Crystal & Space group & Case & Method & Result \\
\hline
tetragonal InRh$_2$Mg & P4/mmm & neutral missing In atom, 32-atom supercell & TM & density of states within about 0.4 eV of the Fermi level 0.530 states/eV per atom \\
hexagonal BiCuBa & P$\bar{6}$m2 & - & AM05 & density of states within about 0.4 eV of the Fermi level 0.350 states/eV per atom \\
cubic Cu$_3$AsS$_4$ & P$\bar{4}$3m & Pd-on-Cu substitution, 16.7% Pd substitution & rev-vdW-DF2 & density of states within about 0.4 eV of the Fermi level 0.521 states/eV per atom \\
Sc2ZrNi4Si4 & Immm & - & HSE06 & density of states within about 0.4 eV of the Fermi level 0.346 states/eV per atom \\
tetragonal Pt$_{14}$FeTa & P4/mmm & neutral missing Pt atom (site 3 of 5), 32-atom supercell & r²SCAN & density of states within about 0.4 eV of the Fermi level 0.987 states/eV per atom; spin polarisation near the Fermi level -5.15 %; largest spin moment on one atom 3.580 μB \\
trigonal V$_5$Ba$_5$O$_{14}$ & P$\bar{3}$m1 & - & GGA-PBEsol & density of states within about 0.4 eV of the Fermi level 0.388 states/eV per atom; spin polarisation near the Fermi level 51.13 %; largest spin moment on one atom 1.378 μB \\
rhombohedral Pd$_5$Pt$_3$ & R$\bar{3}$m & neutral missing Pt atom, 32-atom supercell & rVV10 & density of states within about 0.4 eV of the Fermi level 1.633 states/eV per atom \\
hexagonal Al$_5$Co$_2$ & P6$_3$/mmc & In-on-Al substitution (next to 10 Al and 3 Co), sublattice concentration 1/20 & OFR2 & density of states within about 0.4 eV of the Fermi level 0.290 states/eV per atom \\
TiPtAuCu & I-4m2 & - & SG4 & density of states within about 0.4 eV of the Fermi level 0.805 states/eV per atom \\
In$_3$Se$_4$ & - & free-standing 2D crystal & LDA & density of states within about 0.4 eV of the Fermi level 0.172 states/eV per atom \\
hexagonal ordered Ta$_{0.5}$Nb$_{0.5}$C & P$\bar{6}$m2 & neutral C interstitial, 32-atom supercell & GGA-PBEsol & density of states within about 0.4 eV of the Fermi level 0.353 states/eV per atom \\
hexagonal dihafnium sulfide & P6$_3$/mmc & - & r2SCAN+SOC & density of states within about 0.4 eV of the Fermi level 0.439 states/eV per atom \\
orthorhombic Bi$_3$In$_{13}$ & Amm2 & - & GGA-PBEsol & density of states within about 0.4 eV of the Fermi level 0.483 states/eV per atom \\
rhombohedral AlRu$_4$Nb$_2$Ti & R$\bar{3}$m & neutral missing Ru atom (next to 3 Al, 4 Nb and 1 Ti), 32-atom supercell & GGA-PBEsol & density of states within about 0.4 eV of the Fermi level 0.399 states/eV per atom \\
A15 PdV$_3$ & - & Li-on-vanadium substitution, sublattice concentration 1/24 & GGA-PBEsol & density of states within about 0.4 eV of the Fermi level 1.206 states/eV per atom \\
cubic Zn$_7$Ta & Fm$\bar{3}$m & neutral Ta-on-Zn antisite (next to 12 Zn), 32-atom supercell & r²SCAN & density of states within about 0.4 eV of the Fermi level 0.267 states/eV per atom \\
monoclinic Ga$_2$IrSr$_2$ & C2/m & - & GGA-PBEsol & density of states within about 0.4 eV of the Fermi level 0.658 states/eV per atom \\
tetragonal ordered Ba$_{0.5}$Ca$_{0.5}$TaO$_3$ & P4/mmm & neutral missing Ca atom, 40-atom supercell & GGA-PBEsol & density of states within about 0.4 eV of the Fermi level 0.218 states/eV per atom \\
trigonal Mo$_2$TiSi$_2$C$_5$ & P3m1 & neutral missing C atom (site 2 of 5), 40-atom supercell & LDA & density of states within about 0.4 eV of the Fermi level 0.492 states/eV per atom \\
monoclinic Ni$_3$Co$_5$Si$_4$ & Pm & - & GGA-PBEsol & density of states within about 0.4 eV of the Fermi level 0.831 states/eV per atom \\
orthorhombic Nb$_3$Ta$_3$As$_2$P$_4$ & Imm2 & neutral Nb-on-Ta antisite (next to 6 P), 48-atom supercell & r²SCAN & density of states within about 0.4 eV of the Fermi level 0.191 states/eV per atom \\
Ag3ZnIn3 & P63/mmc & - & HSE06 & density of states within about 0.4 eV of the Fermi level 0.278 states/eV per atom \\
monoclinic NiCo$_3$Pt & Cm & - & LDA & density of states within about 0.4 eV of the Fermi level 1.246 states/eV per atom; spin polarisation near the Fermi level -59.30 %; largest spin moment on one atom 1.700 μB \\
tetragonal Al$_2$HfMg & P4/mmm & neutral missing Mg atom, 32-atom supercell & LDA & density of states within about 0.4 eV of the Fermi level 0.344 states/eV per atom \\